Computed values

1. Ta-Mo-W-Al compound Ta₃MoW₂Al₂ (space group I4mm, no. 107): LAK average DOS within approximately ±0.4 eV of the Fermi level 0.578 states/eV per atom
2. Na₅GaGe₂ (sodium gallium germanide) (space group P2₁/m, no. 11): DFT (PBEsol) average DOS within approximately ±0.4 eV of the Fermi level 0.178 states/eV per atom
3. CSi₂ (space group I4₁/amd, no. 141), germanium at the carbon position (Ge(C)), 1 in 10: DFT-LDA average DOS within approximately ±0.4 eV of the Fermi level 0.155 states/eV per atom
4. V-Zn-Ga compound VZnGa₂, (100)-oriented film, about 9 Å thick, with Mo for the outermost V: DFT (PBEsol) magnetic moment per atom 0.0 μB per atom
5. Mg4NbSbAs6 (space group Cm): DFT (PBEsol) (remark: doubtful: the cell and its end members may not have kept one structure) enthalpy of mixing ΔH_mix from the Cmc21 end members Mg₂SbAs₃ and Mg₂NbAs₃ 56.50 meV per atom
6. ScNi2P2 (space group P-3m1), neutral Ni-on-P antisite, 30-atom cell, from the pure elements: r2SCAN meta-GGA E_form 3.1 eV
7. Cd3Zn2SeS4 (space group Cm): HSE06 hybrid DFT calculated band gap 1.8 eV
8. ordered NbMoS₃.₅Se₀.₅ (space group Pm, no. 6): HSE06+D3(BJ) average DOS within approximately ±0.4 eV of the Fermi level 0.344 states/eV per atom
9. tetragonal perovskite KNbO₃, molybdenum at the niobium position (Mo(Nb)), 1 in 6: vdW-DF (remark: doubtful: it includes the strain energy of another functional's geometry) substitution energy E_sub 3.0 eV
10. Ag3Al (space group C2/c), (001) surface, 9.4 Å film: HSE06 hybrid DFT (remark: doubtful: it includes the strain energy of another functional's geometry) surface energy γ 0.8 J/m^2
11. BaPdAgSn2 (space group Cmme), Fe substituting for Pd, 1 in 6: DFT (PBEsol) average DOS within approximately ±0.4 eV of the Fermi level 0.557 states/eV per atom, spin polarization P close to the Fermi level -9.62 %, total spin moment per cell 2.117 Bohr magnetons, max. atomic spin moment m_s 2.157 Bohr magnetons
12. Hf-Fe compound Hf₂Fe₇ (space group C2/m, no. 12), neutral hafnium vacancy defect (v(Hf)), 36-atom cell: r2SCAN meta-GGA average DOS within approximately ±0.4 eV of the Fermi level 0.653 states/eV per atom, spin polarization P close to the Fermi level -33.42 %, total spin moment per cell 63.15 Bohr magnetons, max. atomic spin moment m_s 2.805 Bohr magnetons
13. CaMg2La (space group Fm-3m), neutral Mg-on-Ca antisite, 32-atom cell: DFT (PBEsol) average DOS within approximately ±0.4 eV of the Fermi level 0.895 states/eV per atom
14. Sc-Cu-Ag compound ScCuAg₄ (space group R3m, no. 160): r2SCAN meta-GGA E_f -0.1 eV/atom
15. Sr-Mg-Al compound SrMgAl₃ (space group I4̄m2, no. 119), neutral strontium vacancy defect (v(Sr)), 45-atom cell: r2SCAN meta-GGA mean outward displacement of first-shell atoms from the defect site -0.023 Å, maximum host-atom displacement Δr_max 0.043 Å
16. Cu₂O (copper oxide) (space group P4₃2₁2, no. 96), (100) surface, 3.7 Å film: DFT (PBEsol) (remark: doubtful: a label or description may not fit the structure that was computed) average DOS within approximately ±0.2 eV of the Fermi level 0.536 states/eV per atom
17. VO₂ (vanadium oxide) (space group I4/m, no. 87): DFT-LDA magnetic moment per atom 0.3 μB per atom
18. AsSbSe₂Y₄ (space group P2/m, no. 10), neutral arsenic-on-selenium antisite (As(Se)) (site 1 of 2), 32-atom cell: DFT (PBEsol) average DOS within approximately ±0.4 eV of the Fermi level 0.317 states/eV per atom
19. RuIr3Co3 (space group P63/m), neutral Ir vacancy, 28-atom cell, from the pure elements: HSE06 hybrid DFT (remark: doubtful: it includes the strain energy of another functional's geometry) E_form 1.1 eV
20. OPoTh (space group P4/nmm, no. 129), 2D sheet, 1 layer: DFT-LDA ionisation energy 5.3 eV
21. Y-Cu-Zn-Ga compound Y₄CuZn₂Ga (space group R3̄m, no. 166), (112̄0) surface, 9.9 Å film: DFT (PBEsol) surface energy γ 1.2 J/m^2
22. Ag-Cu compound Ag₅Cu (space group Amm2, no. 38), lithium at the copper position (Li(Cu)), 1 in 6: DFT (PBEsol) substitution energy E_sub -0.8 eV
23. ordered Hf₀.₅Zr₀.₅IBrCl (space group C2, no. 5): TM (remark: doubtful) average DOS within approximately ±0.4 eV of the Fermi level 0.557 states/eV per atom
24. ZrPt2Se3Te3 (space group Cm): GAM calculated band gap 0.0 eV
25. LiCrSe₂ (lithium chromium selenide) (space group R3̄m, no. 166): OFR2 magnetic moment per atom 0.8 μB per atom
26. ordered Mn₂Ga₀.₅Al₀.₅(100) surface (space group Cmmm, no. 65), 7.8 Å film: DFT (PBEsol) (remark: doubtful) magnetic moment per atom 0.0 μB per atom
27. Pb₅SeSn₃Te₇ (space group Cm, no. 8): r2SCAN meta-GGA lattice constant a 7.870 Å, lattice constant b 4.543 Å, c lattice constant 29.83 Å
28. ZrWC₂ (zirconium tungsten carbide) (space group P3, no. 143), hafnium at the zirconium position (Hf(Zr)) (6-fold site), 1 in 9: HSE06 hybrid DFT average DOS within approximately ±0.4 eV of the Fermi level 0.298 states/eV per atom
29. Zr₂TaGe₆ (zirconium tantalum germanide) (space group C222, no. 21), (001) surface, 6.9 Å film: r2SCAN meta-GGA average DOS within approximately ±0.2 eV of the Fermi level 0.655 states/eV per atom
30. Th2Pd2In (space group P4/mbm), Ga substituting for In, 1 in 6: r2SCAN+SOC substitution energy E_sub 0.2 eV
31. Sr2Mg6Sn3 (space group P31m), neutral Mg-on-Sn antisite, 33-atom cell: mBEEF average DOS within approximately ±0.4 eV of the Fermi level 0.342 states/eV per atom
32. CaBiO2I (space group I4mm): DFT (PBEsol) cell volume per atom 21 Å³ per atom